Calculated properties

Compound; Symmetry; Theory; Theoretical VBM–CBM gap [eV]
MoSc₁₆Bi₁₅S₄₈; R3; HSE06; 2.31
ordered CdSiSb₁.₈₇₅P₀.₁₂₅; C2; HSEsol; 1.04